Simulation summary

Formula, Space group, Case, Method, Remark, Result
Ti5PtZn2, I4/mmm, -, HISS, -, density of states within about 0.2 eV of the Fermi level 0.851 states/eV per atom
Pb2NaKBr6, R3, "point defect Va_Pb^{0} (site 2 of 2), 30-atom cell, from the pure elements", r2SCAN+rVV10, doubtful: it includes the strain energy of another functional's geometry, formation energy 4.15 eV
Sc3PTe, P21/m, -, PET-MAD-S 1.6 (machine-learned potential), -, lowest optical phonon at the zone centre (negative if imaginary) 83.62 cm⁻¹
PdCo5, P4/mmm, -, DFT (PBEsol), -, net magnetic moment 1.42 μB/atom
Ti7TaC4, R3m, "neutral Ti vacancy (site 3 of 3), 24-atom cell", DFT (PBEsol), -, density of states within about 0.4 eV of the Fermi level 0.612 states/eV per atom
Al8Ir2Ge, C2/m, -, r2SCAN+SOC, doubtful: it includes the strain energy of another functional's geometry, formation energy -0.48 eV/atom
Fe4ZnMnO8, F-43m, "point defect Cd_Fe, 1 in 8", r2SCAN meta-GGA, "doubtful: the average over energy may be far from the value at the Fermi level itself, and can even change the other way", density of states within about 0.4 eV of the Fermi level 0.213 states/eV per atom; spin polarisation near the Fermi level 52.32 %
Fe3CrSb4(10-10), P-3m1, 3.4 Å film, DFT (PBEsol), -, net magnetic moment 1.36 μB/atom
Nb4C5, I4/m, -, mBEEF, -, density of states within about 0.4 eV of the Fermi level 0.376 states/eV per atom
Au2AgInSb, P3m1, "(11-20) surface, 4.3 Å film", r2SCAN+SOC, doubtful: it includes the strain energy of another functional's geometry, surface energy 0.57 J/m2
Pt2CaGeSi(100), P4/nmm, 6.4 Å film, DFT (PBEsol), -, work function 4.14 eV
V2TaTiO6, R3, -, PBEsol+DMFT, -, largest lasting moment of a d shell in the paramagnet 2.665 μB; largest instantaneous moment of a d shell 2.829 μB
HfO2, Pca21, "Mg substituting for Hf, 1 in 8", MN15-L, -, net spin moment of the cell 2 μB; largest spin moment on one atom 0.646 μB
TaCu3S3Te, R3m, "point defect Mn_Cu, 1 in 12", r2SCAN+rVV10, -, net spin moment of the cell 4 μB; largest spin moment on one atom 3.725 μB
MoNbTaP3, P3m1, "point defect W_Ta, 1 in 4", TASK, -, density of states within about 0.4 eV of the Fermi level 0.344 states/eV per atom
ordered W0.75Mo0.25O2, Cm, "point defect Va_W^{0} (site 3 of 3), 36-atom cell", AM05, -, density of states within about 0.4 eV of the Fermi level 0.167 states/eV per atom
CaHOF(100), Pmn21, 5.3 Å film, HLE16, -, ionization energy 6.47 eV
double perovskite NiMnIn2O6(010), -, 10.6 Å film, r2SCAN+rVV10, -, ionization energy 6.16 eV
Co6Fe5Ge, Immm, -, DFT (PBEsol), -, net magnetic moment 1.92 μB/atom
In4PAsSb2, I-42m, "Sn substituting for In, 1 in 16", HSE06 hybrid DFT, -, calculated gap between filled and empty levels 0.000 eV
NiPtW6, P4/mmm, "point defect Fe_Ni, 1 in 4", PBEsol+DMFT, -, largest lasting moment of a d shell in the paramagnet 1.203 μB; largest instantaneous moment of a d shell 2.101 μB
HfTiN2O, I4mm, "V substituting for Ti, 1 in 5", PBEsol+SOC, "doubtful: the moment doesn't fit the electron count, so bands are partly filled on this k-mesh", calculated widest gap near the Fermi level 0.568 eV; calculated gap between filled and empty levels 0.000 eV
Ni2CoMo2Si4(10-10), P-3m1, 9.8 Å film, HSEsol, -, work function 4.67 eV
AuTi4AsN2, P-6m2, "point defect Sn_As, 1 in 4", DFT (PBEsol), -, substitution energy 1.55 eV
cubic perovskite NbBaO3, -, "point defect Sb_Nb, 1 in 7", DFT-LDA, -, density of states within about 0.4 eV of the Fermi level 0.223 states/eV per atom
HgMg3O2S2, C2, -, r2SCAN meta-GGA, -, mean electron effective mass 0.26 m_e
ordered BaIn0.5Ga1.5, Fmmm, "point defect Va_Ga^{0} (site 2 of 2), 24-atom cell", optB88-vdW, -, density of states within about 0.4 eV of the Fermi level 0.654 states/eV per atom
MnTiO4, Cccm, "point defect Va_Ti^{0}, 36-atom cell", r2SCAN meta-GGA, -, mean outward shift of the defect site's first shell of neighbours 0.098 Å; largest shift of a host atom 0.250 Å
SbBO3, P-1, "2D slab, 1 layer", DFT-LDA, -, electron affinity 2.85 eV
RuNi2Cu, R3m, "(11-20) surface, 5.1 Å film", r2SCAN meta-GGA, -, surface energy 2.33 J/m2
NiTiBaAs2, I-4m2, -, HSE06 hybrid DFT, -, calculated band gap 0.41 eV
VMnB6, Cm, -, HSE06 hybrid DFT, -, density of states within about 0.4 eV of the Fermi level 0.142 states/eV per atom; spin polarisation near the Fermi level 28.28 %; highest zone-centre vibration of the computed cell 914.8 cm⁻¹; largest spin moment on one atom 2.480 μB